formula & system & theory & total spin population on the Cu atoms [electrons] & total spin population on the O atoms [electrons] & total spin population on the Zn atoms [electrons] \\
\hline
ZnO & defect pair of a copper dopant on a zinc site and an oxygen vacancy, q = +2, S = 1/2, approximate Cs symmetry & PBEsol on HSE06 geometries & 0.52 & 0.42 & 0.06 \\